Simulation summary

| Crystal | Symmetry | Theory | Refractive index n | Linear birefringence | measured |
|---|---|---|---|---|---|
| NaMgF3 | P4/mbm | r2SCAN, of the electrons alone, at long wavelengths | 1.376 | 0.000 | NaMgF3 (neighborite, Pnma): size of the birefringence 0.003 (at 589 nm); NaMgF3 (orthorhombic perovskite (neighborite), Pnma): refractive index 1.364 (at 589 nm) |
| CsNbB2O6 | Cm | r2SCAN, of the electrons alone, at long wavelengths | 1.794 | 0.085 | - |
| La4O2N2Se | R3m | r2SCAN, of the electrons alone, at long wavelengths | 2.549 | 0.149 | - |
| SiSeS | I212121 | r2SCAN, of the electrons alone | 2.302 | 0.027 | - |
| Na3O(NO2) | Amm2 | r2SCAN, of the electrons alone, at long wavelengths | 1.762 | 0.320 | - |
| CaMg2N2 | P-3m1 | r2SCAN, of the electrons alone, at long wavelengths | 2.272 | 0.094 | - |
| Cu2CoRhO4 | C2/m | PBEsol, of the electrons alone | 3.818 | 0.155 | - |
| ScCN2H(CN2) | Cm | r2SCAN, of the electrons alone, at long wavelengths | 1.968 | 0.768 | - |